{"formula": "rock-salt PbSe", "case": "biaxial ε∥ = +1.6%, (001) plane", "xc": "GFN1-xTB (tight binding)", "strain-induced change in total energy [meV per atom]": 11.51, "avg. in-plane stress (+ = tension) [GPa]": 4.252}
{"formula": "AgAuS", "sg": "Cmcm", "xc": "DFT-LDA", "minimum optical phonon frequency ω_min at the Γ point (imaginary modes negative) [cm-1]": 26.21}
{"formula": "Sb2Ga3N3As2", "sg": "R3m", "xc": "PET-MAD-S 1.6 (machine-learned potential)", "remark": "doubtful: it includes the strain energy of another functional's geometry", "formation energy [eV per atom]": -0.13}
{"formula": "Zr2TiC", "sg": "P63/mmc", "xc": "DFT-LDA", "electronic density of states near the Fermi level (within about 0.2 eV) [states/eV per atom]": 0.635}
{"formula": "B2 NiMn", "case": "[001]–[110] shear strain: +3%", "xc": "DFT (PBEsol)", "electronic density of states near the Fermi level (within about 0.2 eV) [states/eV per atom]": 0.766, "spin polarization near EF [%]": -65.44, "maximum spin magnetic moment on a single atom [μ_B]": 3.324, "strain-induced change in total energy [meV per atom]": 3.902, "stress in shear [GPa]": 3.558}
{"formula": "Cd3SSeTe", "sg": "P3m1", "case": "biaxial ε∥ = -3%, (11-20) plane", "xc": "DFT (PBEsol)", "atomic volume [Å^3/atom]": 28.1}
{"formula": "WSeTe", "sg": "P3m1", "xc": "DFT-LDA", "Fermi-surface average of vF [10⁵ m/s]": 3.474}
{"formula": "YAlN2", "sg": "I41/amd", "xc": "PET-OMat-S+D3(BJ) (machine-learned potential)", "minimum optical phonon frequency ω_min at the Γ point (imaginary modes negative) [cm-1]": -282.9}
{"formula": "In3AlP3Sb", "sg": "Amm2", "xc": "DFT-LDA", "electronic density of states near the Fermi level (within about 0.2 eV) [states/eV per atom]": 0.444}
{"formula": "RbCl", "sg": "Pm-3m", "case": "(110) plane strained biaxially by +2.4%, remaining dimensions unchanged", "xc": "DFT (PBEsol)", "strain-induced change in total energy [meV per atom]": 4.119, "avg. in-plane stress (+ = tension) [GPa]": 0.973}
{"formula": "GeHf2O6", "sg": "C2", "xc": "DFT (PBE)", "calculated band gap [eV]": 4.34}
{"formula": "Pd", "sg": "Fm-3m", "measured": "shear modulus = 43 GPa (polycrystal, 298 K, coarse-grained, ultrasonic), Young's modulus = 117 GPa (99.5% purity), C11 = 227.1 GPa (single crystal, 300 K), C12 = 177.1 GPa (single crystal, 293 K, ultrasonic)", "xc": "LAK", "electronic density of states near the Fermi level (within about 0.2 eV) [states/eV per atom]": 2.183, "Fermi-surface average of vF [10⁵ m/s]": 2.632, "VRH shear modulus G [GPa]": 24.64, "E_VRH [GPa]": 69.56, "C11 [GPa]": 144.1, "C12 [GPa]": 123.9}